Crystal	Symmetry	Case	Functional	Remark	Isotropic ²⁷Al hyperfine coupling a [MHz]	Axial ²⁷Al hyperfine coupling b (A∥ = a + 2b) [MHz]
alpha-Al2O3	R-3c	chromium substitutional on aluminum (Cr_Al), charge +2, spin 1/2, about C1 symmetry, nucleus: Al with 6 O at 1.82 to 2.05 Å, 2.84 Å from the atom with the most spin	PBEsol on HSE06 geometries	the isotropic part lacks core polarization	20.1	1.75
wurtzite AlN	P63mc	Cr on Al's site, charge +1, spin 1, about C3v symmetry, nucleus: Al with 4 N at 1.88 to 1.93 Å, 3.13 Å from the atom with the most spin, mean of 6 alike	DD-PBE0 on HSE06 geometries	the isotropic part lacks core polarization	7.40	0.95